Cu₂Se₃ [Cmcm] (ε_biax = +0.8% in the (010) plane) was studied in mBEEF, where its density of states N(E) averaged over approximately EF ± 0.2 eV equals 0.483 states/eV per atom.
Ag₈Ni [I4/mmm] (ε_biax = +1.5% in the (001) plane) was studied in GGA-PBEsol, where its density of states N(E) averaged over approximately EF ± 0.2 eV equals 0.333 states/eV per atom, its elastic strain energy equals 1.678 meV per atom and its mean biaxial stress (tension positive) equals 1.206 GPa.